Calculated properties

According to transition-state theory on HSE06-D3(BJ)//r2SCAN+rVV10 with a ωB97M-V cluster correction, the reaction Ge-O-H* + TiCl4 → Ge-O-TiCl3* + HCl (next cycle's ligand exchange; following O-H* + GeCl4 → O-GeCl3* + HCl and then O-GeCl3* + H2O → O-GeCl2(OH)* + HCl and then O-GeCl2(OH)* + H2O → O-GeCl(OH)2* + HCl and then O-GeCl(OH)2* + H2O → O-Ge(OH)3* + HCl; the grafted Ge is bonded to one O of the surface) on α-cristobalite SiO2(101) with a single-silanol density of 4.9 nm⁻² (1.63 nm² surface cell) (remark: r2SCAN+rVV10 missed its lab check on barriers) has a decadic logarithm of the unimolecular rate constant (s⁻¹) for reaction of the adsorbed complex at 300 °C of 6.6 and a decadic logarithm of the unimolecular rate constant (s⁻¹) for reaction of the adsorbed complex at 400 °C of 7.6.